{"formula": "AlGaTeSe", "sg": "Pm", "xc": "PBE+D3(BJ)", "mixing energy relative to Al2TeSe and Ga2TeSe in the R3m structure [meV/atom]": -12.30}
{"formula": "Al7GaTe4Se4", "sg": "R3m", "xc": "DFT (LDA)", "remark": "doubtful: it includes the strain energy of another functional's geometry", "mixing energy relative to Al2TeSe and Ga2TeSe in the R3m structure [meV/atom]": 3.714}